F absorbed interstitially just under the (111) surface of Ir (most stable subsurface site at depths of 2.15 to 4.3 Å, 1.7 F per nm²) was studied in rev-vdW-DF2, where its lowest of the three vibrational frequencies of F (host atoms fixed) equals 421 cm⁻¹, its wavenumber ν̃ of the second highest of three localised fluorine vibrations in a static lattice equals 423 cm⁻¹ and its F vibrational frequency (highest of three modes, frozen lattice) equals 521 cm⁻¹.

atomic fluorine incorporated interstitially just below the Si-terminated (111) facet of CoSi2 (least tightly bound of 2 adsorbed F per cell (4.0 per nm²), incorporated at its most favorable site 2.58 to 5.16 Å into the slab, with the others kept on the surface) was studied in rev-vdW-DF2 (remark: a whole plane shifted sideways, so it may depend on the slab's size), where its lowest of the three vibrational frequencies of F (host atoms fixed) equals 200 cm⁻¹, its wavenumber ν̃ of the second highest of three localised fluorine vibrations in a static lattice equals 364 cm⁻¹ and its F vibrational frequency (highest of three modes, frozen lattice) equals 434 cm⁻¹.

the activated complex for fluorine diffusion into the (110) face of molybdenum (1.8 F atoms/nm², between its most stable site on the surface and that 2.15 to 4.3 Å deep) was studied in rev-vdW-DF2, where its F local-mode frequency, lower of two normal to the migration path, host frozen equals 472 cm⁻¹ and its frozen-host vibration frequency of the fluorine atom for the harder of its two modes transverse to the path equals 644 cm⁻¹.

atomic F on the Si-terminated C54-TiSi2(111) surface (axes a < b < c, the most weakly bound atom of an adsorbed layer of 10.3 F atoms/nm² (7 per cell), with the others left on the surface, most stable site) was studied in rev-vdW-DF2 (remark: the clean surface is partly reconstructed; the layer reconstructs the surface, and other reconstructions may be lower), where its lowest of the three vibrational frequencies of F (host atoms fixed) equals 194 cm⁻¹, its wavenumber ν̃ of the second highest of three localised fluorine vibrations in a static lattice equals 325 cm⁻¹ and its F vibrational frequency (highest of three modes, frozen lattice) equals 477 cm⁻¹.

Within DFT (r2SCAN), one fluorine atom introduced into the amorphous WN structure (in one cell, at the most stable site, with nearby atoms W 2.15, W 2.15, W 2.26, N 2.39, N 2.41, N 2.41 Å away) (remark: a learned potential made the glass) is found to have a lowest of the three F vibrational frequencies with host atoms fixed of 310 cm⁻¹, a frozen-host F vibrational frequency ν_2 (second of three in ascending order) of 343 cm⁻¹ and a F vibrational frequency (frozen host, highest of three modes) of 450 cm⁻¹.

atomic F on the Si-terminated tetragonal MoSi2(112) surface (F areal density 1.2 nm⁻², minimum-energy site) was studied in rev-vdW-DF2, where its lowest of the three vibrational frequencies of F (host atoms fixed) equals 108 cm⁻¹, its wavenumber ν̃ of the second highest of three localised fluorine vibrations in a static lattice equals 124 cm⁻¹ and its F vibrational frequency (highest of three modes, frozen lattice) equals 604 cm⁻¹.

one fluorine atom introduced into the amorphous MoN structure (in one cell, at the highest saddle of the easiest endless path, with nearby atoms Mo 2.11, Mo 2.17, Mo 2.23, N 2.25 Å away) was studied in DFT (r2SCAN) (remark: a learned potential made the glass; no mode is imaginary here, as the unstable one also moves the host), where its lowest of the three F vibrational frequencies with host atoms fixed equals 201 cm⁻¹, its frozen-host F vibrational frequency ν_2 (second of three in ascending order) equals 292 cm⁻¹ and its F vibrational frequency (frozen host, highest of three modes) equals 525 cm⁻¹.